Calculations on Ag₂PbSiS₄ (No. 23) with r2SCAN shifted to the HSE06 gap yield a refractive index along the a axis at 589 nm of 2.95, a b-axis refractive index at 589 nm of 2.90 and an index of refraction along c at a wavelength of 589 nm of 3.10.